Cs4PtO4 (No. 12), +1.5% biaxial strain in the (001) plane / BLYP / calculated band gap: 0.00 eV
SnTe2 (Pa-3), started as pyrite / r2SCAN+rVV10 / calculated band gap: 0.00 eV
SrCuBi (No. 187) / DFT-PBEsol / calculated band gap: 0.00 eV
Hg4SnSe5 (R-3m), on the lattice of Pb4SnSe5 / DFT-PBEsol / calculated band gap: 0.00 eV